Calculations on SnSi3Ge4 (P-4m2) (-1.6% uniaxial strain along [001]) with DFT-PBE (remark: doubtful: the gap is so narrow that the bands may be inverted) yield a mean electron mass of 0.29 m_e.
With DFT-PBEsol, we obtain for Mg3Zn5S4Se4 (Pm) (uniaxial strain ∥ [010]: -1.5%) a mean electron mass of 0.16 m_e.
Calculations on anti-Ruddlesden–Popper Ba4As2O (I4/mmm) (+0.8% equibiaxial strain in (100)) with DFT-PBEsol yield a mean electron mass of 0.20 m_e.
Calculations on Pb2SnTiO6 (Fm-3m) (pressurized to 3 GPa) with DFT-PBEsol yield a mean electron mass of 0.28 m_e.
Calculations on Ba2ZrTiO6 (P4/mmm) with DFT-PBE yield a mean electron mass of 0.61 m_e.
With DFT (r2SCAN), we obtain for SnGa4Se7 (Pc) (uniaxial strain ∥ [001]: -1%) a mean electron mass of 0.28 m_e.
With PBE+SOC, we obtain for Hf2ZrTiO8 (C222) a mean electron mass of 0.94 m_e.
With DFT-PBE, we obtain for InHgAsS3 (Cc) a mean electron mass of 0.62 m_e.
With vdW-DF-cx, we obtain for PbH2GeO4 (I-42d) a mean electron mass of 2.04 m_e.
Calculations on half-Heusler hafnium nickel stannide (F-43m) (uniaxial strain ∥ [111]: -1.5%) with DFT-PBE (remark: doubtful: the gap is so narrow that the bands may be inverted) yield a mean electron mass of 0.52 m_e.
Calculations on Ba8P4OH2 (I4/mmm) with DFT-PBEsol yield a mean electron mass of 0.23 m_e.
With DFT (r2SCAN), we obtain for TaN (I41md) a mean electron mass of 0.47 m_e.